Calculated properties

formula, space group, functional, result
CaMnGe2O7, "C2, #5", r2SCAN+U, electron effective mass along a direction 25° from [101] 0.70 m_0; electron effective mass m_e* along the b direction 1.4 m_0; electron effective mass along a direction 4° from [10−1] 29 m_0
Bi3GaSb2O11, Pc, r2SCAN, electron effective mass m_e* at 16° from a 2.3 m_0; electron effective mass m_e* along the b direction 2.5 m_0; electron effective mass m_e* at 16° from the (001) normal 4.7 m_0
Au4PbP10, R3m, r2SCAN, in-plane (ab) electron effective mass 0.23 m_0; electron m* (∥ c) 0.31 m_0
MoO(HSO4)(SO4), "P2_1/c, #14", r2SCAN+U+rVV10, electron effective mass m_e* along the b direction 46 m_0
C20H24As2Cl2O4S4, "P-1, #2", r2SCAN+rVV10, electron effective mass m_e* at 7° from a 1.7 m_0; m_e* at 19° from the (010) plane normal 6.5 m_0; electron effective mass along a direction 11° from [01−1] 9.4 m_0
NaYSn2Cl8, "P2/m, #10", r2SCAN+rVV10, electron effective mass along a direction 9° from [101] 0.57 m_0; electron effective mass m_e* along the b direction 0.83 m_0; electron effective mass along a direction 12° from [10−1] 2.0 m_0
KV2(PO4)3, "Cc, #9", r2SCAN+U, electron m* (∥ c) 6.4 m_0; electron effective mass m_e* along the b direction 16 m_0; effective mass of electrons normal to the (100) plane 23 m_0
C16H20O2P2, "P2_1/c, #14", r2SCAN+rVV10, electron effective mass m_e* along the b direction 4.0 m_0; effective electron mass in the a direction 4.4 m_0
TcSe3O4, "Pm, #6", r2SCAN+rVV10, electron effective mass m_e* along the b direction 0.26 m_0; electron m* (∥ c) 1.5 m_0
Rb3Pb2SnCl9, P-3m1, r2SCAN+rVV10, in-plane (ab) electron effective mass 0.38 m_0; electron m* (∥ c) 0.36 m_0
Th2H2TeS2, "R-3m, #166", r2SCAN+rVV10, in-plane (ab) electron effective mass 2.3 m_0; electron m* (∥ c) 3.1 m_0
LaAsP4, "P2_1/m, #11", r2SCAN, electron effective mass along a direction 12° from [101] 0.33 m_0; electron effective mass along a direction 7° from [10−1] 0.59 m_0; electron effective mass m_e* along the b direction 0.76 m_0
C20H12Cd3N14S6, P-1, r2SCAN+rVV10, electron effective mass along a direction 20° from [1−10] 17 m_0; electron effective mass along a direction 8° from [101] 29 m_0
LiPdPaS3, Cmcm, r2SCAN+rVV10, effective electron mass in the a direction 4.1 m_0; electron effective mass m_e* along the b direction 17 m_0
Sb2Se, "P1, #1", r2SCAN+rVV10, electron effective mass along a direction 15° from [1−10] 0.15 m_0; electron effective mass along a direction 24° from [101] 0.30 m_0; electron effective mass along a direction 4° from [11−1] 1.3 m_0
BaTeS2, "Imm2, #44", r2SCAN+rVV10, electron effective mass m_e* along the b direction 1.1 m_0; electron m* (∥ c) 1.3 m_0; effective electron mass in the a direction 1.9 m_0
Rb2PuF7, "C2/c, #15", r2SCAN, electron effective mass m_e* along the b direction 16 m_0; electron effective mass m_e* at 4° from a 47 m_0
K3CrPu2S6, "C2/m, #12", r2SCAN, effective electron mass in the a direction 1.9 m_0; electron effective mass m_e* along the b direction 2.3 m_0; conduction-band effective mass normal to the (001) plane 18 m_0
SrEu2I6, "P-31m, #162", r2SCAN+rVV10, in-plane (ab) electron effective mass 0.53 m_0; electron m* (∥ c) 1.1 m_0
C8H7N3O2, "P-1, #2", r2SCAN+rVV10, electron effective mass m_e* at 2° from a 3.5 m_0; electron effective mass m_e* at 5° from the (001) normal 7.0 m_0; electron effective mass at 13° from the b axis 30 m_0
Rb2NpSe3, "C2/m, #12", r2SCAN+rVV10, electron effective mass m_e* along the b direction 16 m_0; electron effective mass m_e* at 2° from a 40 m_0
C13H15F5OZn, "P-1, #2", r2SCAN+rVV10, electron effective mass m_e* at 5° from a 5.2 m_0; m_e* at 14° from the (010) plane normal 8.6 m_0; electron effective mass m_e* at 12° from the (001) normal 33 m_0
Na4CdH6, Cc, r2SCAN, electron effective mass at 2° from the c axis 0.95 m_0; electron effective mass m* along a direction tilted 2° from the reciprocal axis a* 2.0 m_0; electron effective mass m_e* along the b direction 2.3 m_0
LiTlSeO4, "P6_3, #173", r2SCAN, in-plane (ab) electron effective mass 1.0 m_0; electron m* (∥ c) 0.92 m_0
C5H4ClGeNOS, P21/c, r2SCAN+rVV10, electron effective mass m_e* at 7° from the (001) normal 4.3 m_0; electron effective mass m_e* at 7° from a 7.4 m_0; electron effective mass m_e* along the b direction 9.2 m_0
NpSnBr6, "C2/m, #12", r2SCAN+rVV10, electron effective mass at 8° from the c axis 3.5 m_0; electron effective mass m* along a direction tilted 8° from the reciprocal axis a* 30 m_0
Ag2BiCl5, "C2/c, #15", r2SCAN+rVV10, electron m* (∥ c) 0.42 m_0; electron effective mass m_e* along the b direction 1.1 m_0; effective mass of electrons normal to the (100) plane 32 m_0
Cs2RbV3F12, "P-1, #2", r2SCAN+U, electron effective mass along a direction 9° from [01−1] 48 m_0
Sr4Zr4O11, "P1, #1", r2SCAN, electron m* (∥ c) 0.80 m_0; electron effective mass along a direction 4° from [110] 0.83 m_0; electron effective mass along a direction 4° from [1−10] 5.1 m_0
NaDySe2, R-3m, r2SCAN+rVV10, in-plane (ab) electron effective mass 0.43 m_0; electron m* (∥ c) 0.66 m_0
CsPt(SO4)2, P-1, r2SCAN, effective electron mass in the a direction 2.9 m_0
C16H8S3, "Pmn2_1, #31", r2SCAN+rVV10, electron m* (∥ c) 3.2 m_0; electron effective mass m_e* along the b direction 10 m_0